First-principles data

[r2SCAN] ZrCoAl5 (P4/mmm): E_form = -0.5 eV per atom